Computed values

* α-cristobalite SiO2(101) surface with 4.9 single silanol groups per nm², band of the Si-O stretch of O bonded to Si and Zr (one mode per cell) at the reacting site before the step Zr-O-H* + HfCl4 → Zr-O-HfCl3* + HCl (earlier: ZrCl4 binds at O-H and loses Cl as HCl, then H2O replaces the grafted group's Cl with OH, releasing HCl (three times)), computational cell 1.6 nm² in area: rev-vdW-DF2 (remark: such values missed their lab check in r2SCAN+rVV10) harmonic vibrational frequency 1010 cm⁻¹